Within LDA, ordered K0.5Li0.5Ta0.5Nb0.5O3 (R3) is found to have a computed direct gap Eg,dir of 2.420 eV.